1. (001)-oriented MnPd5S surface [No. 123]: RPA, on RPBE's structures adsorption energy ΔE_ads of H at the random-phase approximation (RPA) level -0.53 eV
2. Ca2Pd5As2 [P4/mmm], (001) surface: RPA, on RPBE's structures adsorption energy ΔE_ads of H at the random-phase approximation (RPA) level 0.34 eV, E_ads^RPA(CO) -0.38 eV, RPA adsorption energy of H relative to that of CO 0.71 eV
3. Cs2PtC2 [P-3m1], (10-10) surface, sites: 1: the study of adsorption in the RPA (on RPBE's orbitals and r2SCAN's structures) adsorption energy ΔE_ads of H at the random-phase approximation (RPA) level 0.64 eV
4. Zr3Pd3Al2 [P63/mcm], (10-10) surface: RPA, on RPBE's structures adsorption energy ΔE_ads of H at the random-phase approximation (RPA) level -0.56 eV, E_ads^RPA(CO) -1.46 eV, RPA adsorption energy of H relative to that of CO 0.91 eV